Computed values

* OH-Si(111) (every atop Si site bearing one OH), etch step (*Si)3Si(OH) + HBr(g) → (*Si)2SiBr(OH) + *SiH (HBr breaking the Si-Si back bond), 1.15 nm² cell: r2SCAN+rVV10 length of the new Si-Br bond in the product 2.27 Å, length of the new Si-H bond in the product 1.49 Å